Computed values

O6SnTi2 [P-31m] was studied in HSE06, where its E_f equals -2.65 eV atom⁻¹.
AlBa2Cd2GaZn4 [Amm2] was studied in PBEsol, where its E_f equals -0.23 eV atom⁻¹.
Within SCAN, zinc nitride fluoride [I4_1/amd] (remark: doubtful: it includes the strain energy of another functional's geometry) is found to have an E_f of -0.93 eV atom⁻¹.
AlLuZn [Imma] was studied in r2SCAN+SOC, where its E_f equals -0.47 eV atom⁻¹.
Within r2SCAN, GaNi6Si [P4/mmm] is found to have an E_f of -0.36 eV atom⁻¹.
Fe2S3Y [P-3m1] was studied in PBEsol (remark: not the ground state), where its E_f equals -0.78 eV atom⁻¹.
Within MACE-MPA-0+D3(BJ) (machine-learned potential), HfS3Se3Zr2 [P3m1] is found to have an E_f of -1.52 eV atom⁻¹.
Within PET-OMAD-S (machine-learned potential), InGa3PBi3 [P3m1] is found to have an E_f of 0.06 eV atom⁻¹.
Within WC, NaRhTe2 [R-3m] (remark: doubtful: it includes the strain energy of another functional's geometry) is found to have an E_f of -0.56 eV atom⁻¹.
TiPt2Ge3 [Pm] was studied in r2SCAN, where its E_f equals -0.44 eV atom⁻¹.
Ag2Cs2S4Ti [C222] was studied in rSCAN, where its E_f equals -1.18 eV atom⁻¹.
Within HSE06, BaCu2MgP2 [P-3m1] is found to have an E_f of -0.71 eV atom⁻¹.